Calculated properties

Within r2SCAN+SOC, triclinic AlIn5SbAs5 in P1 (remark: doubtful: it includes the strain energy of another functional's geometry) is found to have a mixing enthalpy with respect to Cm In6SbAs5 and Cm Al6SbAs5 of 5.456 meV atom⁻¹.